We ran harmonic transition-state theory on rev-vdW-DF2 on the reaction MoH2(Cp)* → MoH2* + (Cp)* on Si-terminated tetragonal MoSi2(112) (remark: this method missed its lab check on barriers; the surface itself rearranges; a much lower path may exist; the saddle is mainly another motion than the bond's breaking) and found that its log10 of the backward rate constant in s⁻¹ (300 °C, per site at unit coverages) is 5.8.

We ran harmonic transition-state theory on rev-vdW-DF2 on the reaction Ru(C2H5)Cp(CO)* → RuCp(CO)* + C2H5* on Ru(10-11) (remark: this method missed its lab check on barriers; the barrier may be far too high, as the path may not begin at the reactant's lowest pose; the path may not begin at the reactant's pose) and found that its log10 of the backward rate constant in s⁻¹ (300 °C, per site at unit coverages) is 0.7.

We ran harmonic transition-state theory on optB88-vdW//rev-vdW-DF2 on the reaction MoO2(CH3)I* + H* → MoO2I* + CH4* on Mo(110) (remark: the same calculation in rev-vdW-DF2 missed its lab check on barriers; a bond is so stretched that an adsorbate may be little more than its pieces; the saddle is only one stage's, and another may be higher; DFT didn't follow the whole path) and found that its log10 of the backward rate constant in s⁻¹ (300 °C, per site at unit coverages) is 6.0.